{"formula": "Si2N2O layer on the (001) surface of silicon", "case": "N atom (bonded to 3 Si at 1.77 to 1.83 Å; 0.1 Å into the Si from the interface) in a stack", "xc": "HSE06 ΔSCF", "remark": "atoms' shifts narrowly missed their lab check; one small model of the interface; includes this model's interface dipole", "core-level shift (CLS) of N 1s from its mean binding energy at interior sites of the amorphous Si2N2O [eV]": -0.06}
{"formula": "amorphous oxide with a metal composition of In:Ga:Zn = 5:1:6", "case": "O atom (bonded to 1 In and 3 Zn; 2.27 Å from the defect) at interstitial H (charge -1; as a hydroxyl; nearest metals Zn at 2.4 Å, Zn at 2.5 Å, In at 2.5 Å, Zn at 2.5 Å and In at 2.9 Å)", "xc": "LAK on r2SCAN geometries", "remark": "such values missed their lab check; a learned potential made the glass; metals trap two of the electrons, and in HSE06 such forms are almost never as stable as charge +1; includes a lasting rearrangement of the glass", "oxygen-17 quadrupolar coupling C_Q [MHz]": -1.64}